Computed values

At the HSE06 hybrid DFT level, the (110) facet of MnMoNbTa (F-43m) (4.4 Å film) shows a theoretical Eg of 0.0 eV.

At the GAM level, BaSr3Si6 (Amm2) shows a theoretical Eg of 0.0 eV.

According to HSE06 hybrid DFT, the (100) facet of Cd₃BeS₄ (I-42m) (8.4 Å film) has a theoretical Eg of 1.6 eV.

According to HSE06 hybrid DFT, Mo₂CrC₂ (C2/m) has a theoretical Eg of 0.0 eV.